Q: What does AM05 give for tetragonal Na2Ag2Cl3Br in P4/mmm, No. 123?
A: The formation enthalpy is -1.0 eV/atom.

Task: estimate the Stillinger-Weber (force field) result for trigonal ordered Hg0.2Zn0.8Te in P3m1, No. 156.
Answer: bulk modulus K 50 GPa